Calculated properties

With r2SCAN+rVV10, we obtain for the band of the rock of CH2 bonded to C and O (mixed with the bend of OH bonded to C and Hf; skeletal bend at OH bonded to C and Hf; the 3rd highest in wavenumber of 3 such; one mode per cell) at the reacting site after the step O-HfCl3* + glycol → O-HfCl2(OCH2CH2OH)* + HCl (earlier: HfCl4 binds at O-H and loses Cl as HCl) on α-cristobalite SiO2(101) with 4.9 single silanols per nm² (1.6 nm² cell) (remark: the product may have lower forms) a relative contribution of the named vibration to the band of 38 %.